Calculated properties

loss of one H atom from adsorbed PH₂ to the Mo(110) surface, leaving PH* and H*
functional: rev-vdW-DF2
remark: not checked against measurements
reaction energy (each species adsorbed separately): -1.03 eV

amorphous Al2O3 with 7.2 OH per nm², reaction Mo(CO)6 → Mo(CO)5* + CO at a full inhibitor layer of ethanol (bound by EtOH + OH* → C2H5O* + H2O; 5.4 per nm²), 1.11 nm² cell
functional: optB88-vdW//r²SCAN+rVV10
remark: not checked against measurements; a surface atom is drawn up, over an unknown barrier; one patch of a glass that a learned potential made; the slab has a lower form
reaction energy (from the separated reactants to the adsorbed products): 1.59 eV
reaction energy (from the separated reactants to the separated products): 1.70 eV

Si₃H₈* → SiH₃SiHSiH₃* + H* on Ru/Si-terminated RuSi(110) with the CsCl structure
functional: r²SCAN+rVV10//rev-vdW-DF2
remark: not checked against measurements; an adsorbate has partly split; a bond is so stretched that an adsorbate may be little more than its pieces
reaction energy (each species adsorbed separately): 0.32 eV

the reaction AlCl3* → AlCl2* + Cl* on Al-terminated Al3Ti(110)
functional: r²SCAN+rVV10//rev-vdW-DF2
remark: this method puts whole depositions too far uphill
reaction energy (each species adsorbed separately): 0.23 eV

Pt (111), bare, reaction Hf(NMe2)4 → C8H23HfN4* + H* (by C-H scission; Hf(NMe2)4 = tetrakis(dimethylamido)hafnium), surface cell area 1.07 nm²
functional: r²SCAN+rVV10
remark: not checked against measurements; its electronic state is in doubt
reaction energy (from the separated reactants to the adsorbed products): -3.95 eV

Si₀.₅Ge₀.₅(100) 2×1 with a single F bonded to each dimer atom, etch step (*Si)2(*SiF)GeF + F2(g) → (*Si)2GeF2 + *SiF2 (F2 breaking the Ge-Si dimer bond), Ge site with initial d(Ge–F) = 1.74 Å and d(Ge–Si) = 2.40, 2.41, 2.46 Å, 1.22 nm² supercell
functional: RPBE//r²SCAN+rVV10
remark: not checked against measurements; one random arrangement of the alloy
reaction energy (from the separated reactants to the product): -6.51 eV

otherwise adsorbate-free β2(2×4) GaAs(001), reaction C2H5* → H* + C2H4(g) (β-hydride elimination; the group's β H atom goes to a surface Ga atom that is bonded to its site) at the two atoms of one dimer (As-C2H5 and bare As), upper dimer, 2.55 nm² supercell
functional: HSE06-D3(BJ)//r²SCAN+rVV10
remark: not checked against measurements
reaction energy (to the separated products): 1.63 eV
reaction energy (to the adsorbed products, before desorption): 1.41 eV
desorption energy of the gaseous product: 0.22 eV

reaction Co(CH2CHCH2)* → Co* + CH2CHCH2* on Si-terminated CoSi2(111) precovered with 16.1 Si per nm², supercell area of 1.12 nm²
functional: rev-vdW-DF2
remark: this method puts whole depositions too far uphill
reaction energy (each species adsorbed separately): 0.28 eV

surface reaction cyclo[C(CH₂CH₃)(SiI₃)CHCHCHCH](ads) → EtCp(ads) + SiI₃(ads) on Ni-terminated δ-Ni₂Si(100) (b < a < c setting)
functional: RPBE//rev-vdW-DF2
remark: not checked against measurements
reaction energy (each species adsorbed separately): -1.93 eV

the reaction (Cp)* → CHCHCHCHCH* on Al-terminated θ-CuAl2(001)
functional: optB88-vdW//rev-vdW-DF2
remark: not checked against measurements
reaction energy (each species adsorbed separately): -0.01 eV

Ru (0001), bare, reaction MoO2Cl2 → MoO2Cl* + Cl* at a full inhibitor layer of butanal (bound by butanal → C4H7O* + ½ H2; 3.8 per nm²), less one molecule per cell,, surface cell area 1.57 nm²
functional: r²SCAN+rVV10
remark: not checked against measurements; the inhibitors move aside, over an unknown barrier
reaction energy (from the separated reactants to the adsorbed products): -2.90 eV

non-crystalline Si₃N₄ with 4.3 surface NH₂ and 4.3 surface NH per square nanometer, reaction N-H* + WF6 → N-WF5* + HF, surface cell area 1.16 nm²
functional: rev-vdW-DF2//r²SCAN+rVV10
remark: not checked against measurements; its edge-sharing tetrahedra may be unusually reactive; one patch of a glass that a learned potential made; the slab has a lower form
reaction energy (from the separated reactants to the adsorbed products): -0.39 eV
reaction energy (from the separated reactants to the separated products): -0.11 eV
desorption energy of the gaseous product: 0.28 eV

the reaction BHF* → BH* + F* on Ir(111)
functional: rev-vdW-DF2
remark: not checked against measurements
reaction energy (each species adsorbed separately): 0.49 eV

amorphous SiO2 with 4.1 OH per nm², reaction C4H10O3P* + H* → BuPO3H2 at a full inhibitor layer of butylphosphonic acid (bound by BuPO3H2 + OH* → PC4H10O3* + H2O; 3.4 per nm²), 1.45 nm² cell
functional: optB88-vdW//r²SCAN+rVV10
remark: r2SCAN+rVV10 missed its lab check on layers' densities and losses; one patch of a glass that a learned potential made; other bonds change too; the slab has a lower form
reaction energy (to the adsorbed products): 0.82 eV
reaction energy (to the separated products): 3.73 eV
desorption energy of the gaseous product: 2.91 eV

the reaction SiF* → F* + Si* on Si-terminated C54-TiSi2(111) precovered with 8.8 Si per nm², 1.36 nm² cell
functional: rev-vdW-DF2
remark: not checked against measurements
reaction energy (each species adsorbed separately): 0.11 eV

the reaction Ni(dmap)2* → Ni(dmap)* + dmap* on Ni/Si-terminated NiSi(111), dmap: 1-dimethylamino-2-propoxide
functional: RPBE//rev-vdW-DF2
remark: this method puts whole depositions too far uphill
reaction energy (each species adsorbed separately): -3.35 eV